[r2SCAN] zinc-blende GaP [F-43m], N on P's site next to Si on Ga's site, charge -1, Cs symmetry, atom: the defect's Si, with 1 N, 2 P and 1 Ga as neighbours: Einstein wavenumber ν̃_E in the stiffest direction with the remaining atoms held fixed = 471 1/cm, Einstein wavenumber along the intermediate principal axis (all other atoms fixed) = 308 1/cm, Einstein wavenumber along the softest principal axis (all other atoms fixed) = 291 1/cm
[G0W0@ωB97X-D3(BJ)//ωB97X-D3(BJ)] gaseous ZrMe3, name: trimethylzirconium (remark: not checked against measurements): IE of occupied level 7, numbered from the top with degenerate levels merged = 36.1 eV, IE of occupied level 8, numbered from the top with degenerate levels merged = 36.6 eV
[TASK] N on O's site near the interface of amorphous Al2O3 on amorphous InGaZnO4, 1.8 Å into the amorphous InGaZnO4 from interface 2, at a site bonded to 2 In + 2 Zn (remark: one site in one model; shallow levels aren't counted; includes a wider rearrangement of the stack; a more oxidized form may be more stable): stable charge state at the a-InGaZnO4 VBM = 5 e, q(EF = E_CBM), a-InGaZnO4 = -1 e
[HSE06 on r2SCAN geometries] non-crystalline In–Ga–Zn oxide with [In]:[Ga]:[Zn] = 2:3:1, O atom (bonded to 1 In and 2 Ga; 2.78 Å from the defect) at an O vacancy (charge 0; the missing O was bonded to 1 In, 2 Ga and 1 Zn; nearest metals In at 1.6 Å, Ga at 1.7 Å, Ga at 2.3 Å, Zn at 2.8 Å and Ga at 3.4 Å) (remark: such values missed their lab check; a learned potential made the glass): ¹⁷O C_Q = 3.86 MHz
[r2SCAN+rVV10] (0001) surface of α-Al2O3, hydroxylated with 15.3 bridging OH per nm², reaction O-H* + Zr(MeCp)2Me(OMe) → O-Zr(MeCp)2(OMe)* + CH4 (first ligand exchange), lateral cell size 1.37 nm² (remark: not checked against measurements): adsorption energy E_ads of the reactant (negative = exothermic) = -1.01 eV, final-state energy with the by-product desorbed, referenced to the isolated reactants = -1.81 eV, reaction energy ΔE from non-interacting reactants to adsorbed products, desorption not included = -2.05 eV, desorption energy of the gas-phase product = 0.24 eV
[r2SCAN molecular dynamics] amorphous HfO2 with 6.7 OH per nm², recoil ejection of Hf from the surface, kick along the outward normal to the Hf atom, which has 7 Hf-O bonds to the surface and lies 4.27 Å below the highest atom, 1.19 nm² cell at 0 K, one trajectory after a recoil of 27.55 eV, the departing fragment being the kicked atoms with any ligands that hung on them, less any that have broken away (remark: a learned potential made the glass): height gained by the departing fragment at t = 79.3 fs = 3.53 Å, height gained by the departing fragment at t = 97.3 fs = 4.03 Å, height gained by the departing fragment at t = 119.8 fs = 4.51 Å, height gained by the departing fragment at t = 145.3 fs = 5.00 Å, height gained by the departing fragment at t = 172.3 fs = 5.52 Å, height gained by the departing fragment at t = 196.3 fs = 6.01 Å
[HSE06 on r2SCAN geometries] amorphous Ga-Zn oxide (Ga:Zn = 5:1), Ga atom (bonded to 5 O; to 4 O without the defect; 2.91 Å from the defect) at interstitial H (charge +1; as a hydroxyl; nearest metals Ga at 2.3 Å, Ga at 2.8 Å, Ga at 2.9 Å, Zn at 2.9 Å and Ga at 3.1 Å) (remark: such values missed their lab check; a learned potential made the glass): ⁷¹Ga quadrupole coupling C_Q (eQV_zz/h) = 21.4 MHz
[r2SCAN] gallium arsenide (GaAs) [F-43m], ordered substitutional alloy with Cd occupying 1/8 of the Ga sites, neutral Ga7CdAs8 supercell, space group F-43m, (111)[11-2] shear, all other stress components relaxed: Ga-As bond length (most elongated bond of this type) under a shear strain of 17.5% = 2.518 Å, Ga-As bond length (most elongated bond of this type) under a shear strain of 21% = 2.529 Å, Ga-As bond length (most elongated bond of this type) under a shear strain of 24.5% = 2.541 Å, Ga-As bond length (most elongated bond of this type) under a shear strain of 28% = 2.555 Å, Ga-As bond length (most elongated bond of this type) under a shear strain of 31.5% = 2.572 Å, Ga-As bond length (most elongated bond of this type) under a shear strain of 35% = 2.592 Å
[r2SCAN+rVV10//rev-vdW-DF2] reaction Ti(CH3CH(CH3)O)4(g) + 9/2 [AlH(CH3)2]2(g) → Al3Ti(s) + 6 AlH2(CH3)(g) + 4 CH3C(CH3)O(g) + 4 CH3CHCH2(g) + 13/2 H2(g) (remark: this method missed its lab check, putting depositions too far uphill): ΔE_elec of reaction = 19.48 eV, Gibbs reaction energy at 200 °C, all gases at 1 bar each = 7.45 eV, Gibbs reaction energy at 300 °C, all gases at 1 bar each = 5.37 eV, Gibbs reaction energy at 400 °C, all gases at 1 bar each = 3.30 eV
[HSE06] Si0.5Ge0.5(001)/SiO2 interface with Si0.5Ge0.5 pseudomorphically strained to Si, Si dangling bond (backed by two Si and one Ge, a model of the Pb1 centre) near the interface, 1.0 Å into the Si0.5Ge0.5 from interface 1, total charge 0, reaction: Si-H → bare Si + H on a nearby anion (remark: one path at one site in one model; this method missed its lab check): activation energy of the forward reaction = 2.60 eV, Ea,rev = 0.18 eV, reaction energy = 2.41 eV
[HSE06-D3(BJ)//r2SCAN+rVV10 with a ωB97M-V cluster correction] H-passivated Si(100)-(2×1), each dimer atom bonded to one H, reaction Si-H* + VOCl3 → Si-VOCl2* + HCl (ligand exchange on a hydrogen-ended surface), lateral cell area of 1.18 nm² (remark: not checked against measurements; includes a rearrangement after desorption): effective energy barrier including the desorption step (largest climb from any state to any later state) = 1.42 eV
[HSE06 on r2SCAN+rVV10 geometries] Be-Ti co-doped wurtzite AlN with 4.17% Be and 4.17% Ti on the cation sites, unstressed, disorder represented by a single Al44Be2Ti2N48 quasirandom cell (remark: this method missed its lab check): calculated E_gap (counting any defect levels) = 4.4 eV
[r2SCAN] InGaZnO4 quenched into the amorphous state at 3 K ps⁻¹, O atom (bonded to 1 In, 2 Ga and 1 Zn; 2.92 Å from the defect) at an O vacancy (charge +2; the missing O was bonded to 3 Ga; nearest metals Ga at 1.6 Å, Ga at 2.1 Å, Ga at 2.7 Å, Ga at 2.7 Å and In at 3.2 Å) (remark: such values missed their lab check; a learned potential made the glass; includes a lasting rearrangement of the glass): ¹⁷O C_Q = -2.44 MHz, EFG tensor asymmetry = 0.81
[PBEsol] (101) surface of α-cristobalite SiO2 with 4.9 Q³ silanols/nm², band of the Si-O stretch of OH bonded to Si (mixed with the bend of OH bonded to Si; motion of the slab's own bonds; 8 modes per cell) at the reacting site before the step O-H* + SiPh(OMe)3 → O-SiPh(OMe)2* + MeOH, A_cell = 1.6 nm²: ⟨d⟩ of the stretching bonds = 1.641 Å
[r2SCAN] non-crystalline In–Ga–Zn oxide with [In]:[Ga]:[Zn] = 3:2:1, O atom (bonded to 2 In and 2 Ga; to 2 In and 1 Ga without the defect; 3.30 Å from the defect) at interstitial H (charge +1; as a hydroxyl; nearest metals Zn at 2.3 Å, Ga at 2.4 Å, In at 2.6 Å, Ga at 3.0 Å and In at 3.0 Å) (remark: not checked against measurements; a learned potential made the glass; without the cell's charged background, about 0.2 eV higher per unit of positive charge; with the core hole its sign may differ): initial-state ΔBE(O 1s) vs. the O mean in the defect-free film = 0.24 eV, initial-state O 1s core-level shift (CLS) from the same atom's binding energy in the pristine structure = 0.39 eV
[B3LYP-D4/C-PCM with no outer waters] [Hf(C3H2O4)2(OH)2]²⁻ anion in water, octahedral, singlet, ligand bound by 4 carboxyl O; ligand, in any protonation state: malonate: shortest distance from Hf to a coordinated carboxyl O atom = 2.129 Å, maximum Hf–O(carboxyl) bond distance = 2.177 Å, Hf–OH distance = 2.014 Å
[DD-PBE0] fluorine-on-oxygen substitutional defect in amorphous indium-gallium-zinc oxide (In:Ga:Zn molar ratio of 1:3:6), on O site, pre-defect bond distances to Ga/Zn/Zn = 1.82/1.87/1.94 Å (remark: a learned potential made the glass; not checked against measurements; one site in one model): Fermi level, counted upwards from the conduction band minimum, at which the ion takes two electrons and parts into a neutral O vacancy and a distant ion (charge +1) = -0.54 eV
[PBEsol on HSE06 geometries] HfZrO4 [Pc], Sr on Hf's site, polar orthorhombic phase, Hf and Zr in alternate (001) planes, charge -1, spin 1/2, about C1 symmetry, nucleus: O with 1 O at 2.08 Å, 2 Zr at 2.19 to 2.35 Å and 2 Hf at 2.20 to 2.25 Å, 2.08 Å from the atom with the most spin (remark: this charge is never the stable one): ¹⁷O Fermi contact term = -51.8 MHz, axial component of the ¹⁷O hyperfine tensor, (A∥ − A_iso)/2 = -54.5 MHz, nuclear quadrupole coupling constant of ¹⁷O = -4.98 MHz, ∫(ρ↑ − ρ↓) dV over the atom's Voronoi cell = 0.343 electrons
[PBEsol on r2SCAN geometries] orthorhombic molybdenum nitride (MoN) [Pnma], interstitial iridium diffusion, b < c < a (remark: not checked against measurements; the perfect host can distort, which makes this less sure): activation energy for migration in the [010] direction = 2.46 eV, migration barrier within the (100) plane = 2.77 eV, migration energy for three-dimensional diffusion = 3.26 eV, formation energy of the highest transition state for Ir migration, referenced to bulk Ir = 10.58 eV
[PBEsol at r2SCAN's lattice] zinc-blende ZnSe [F-43m], Cl on Se's site next to N on Se's site, charge 0, Cs symmetry: ⟨d(N–Zn)⟩ (defect N, 4 neighbors, 64-site cell, 1 k-point) = 1.960 Å
[DD-r2SCAN] tetragonal SrTiO3, point defect Os(Ti), total magnetic moment 0 μB for q = +4 and 1 μB for q = +3 (remark: the carrier changes its orbital on the way; depends on the cell's size; may include a distortion of the host itself; such barriers missed their lab check, and real ones can be far lower): activation barrier for capture of an electron at charge +4, Marcus model = 1.51 eV, height of the crossing point above the initial-state minimum in the configuration coordinate diagram, hole capture at q = +3 = 0.00 eV, hole capture barrier from Marcus theory (initial charge state +3) = 0.00 eV
[DD-PBE0 on HSE06 geometries] monoclinic ZrO2, N(O)–La(Zr) pair, S = 1/2 center of charge -1 and roughly C1 symmetry, on the O site coordinated by 4 Zr at 2.21 Å on average (remark: this charge is never the stable one): integrated spin density summed over all La sites = 0.05 electrons, integrated spin density summed over all N sites = 0.81 electrons, integrated spin density summed over all O sites = 0.15 electrons, integrated spin density summed over all Zr sites = -0.01 electrons
[RPBE on r2SCAN geometries] Bi substituted at the W position in non-crystalline W50Si20N30, averaged over the different sites (remark: not checked against measurements; a learned potential made the glass; some hops differ from the host atom's; only 1 site gave a value; sites were chosen for an easy hop of the host's atom): vacancy binding energy, Eb, with a neighbouring W vacancy (positive if attractive) = 1.89 eV
[PBE0-D3(BJ)/SMD//B3LYP-D4] the aqueous cleavage of the Ge-Ge bond of GeH(OH)2-GeH3 (a cluster model of germanium) by acid hydrolysis with H3O⁺, 3 further explicit waters, etchant at 1 mol/L, direct path with no adduct (remark: this method missed its lab check; the change with temperature is unreliable; probably too high, as the hydronium must stay beside the bond; ωB97M-V's barriers for Ge and SiGe are far above those from measured etch rates): log10 of the Eyring rate constant per bond (s⁻¹) at 80 °C and 1 M etchant = -16.7, log10 of the Eyring rate constant per bond (s⁻¹) at 160 °C and 1 M etchant = -13.3